First-principles data

DFT-PBEsol gives Ba2Sr2Ge2AsSe7 (P1) (distant dopant pair) (remark: doubtful: the reference from which the result counts may be unsound) a pair binding energy (negative = bound) of -0.618 eV. r2SCAN+rVV10 predicts that sulfur incorporated on the selenium sublattice (site 1 of 2) in Pd3CuSe6 (R3) (sublattice concentration 1/24) (remark: doubtful: it includes the strain energy of another functional's geometry) has a ΔE_sub of -0.05 eV. DFT-PBEsol predicts that the (110) facet of TiPd (P4/mmm) (9.9 Å thick film) has a vacuum work function of 4.21 eV. DFT (r2SCAN) gives Sc5PSe4 (I4/m) an E_f of -1.86 eV per atom.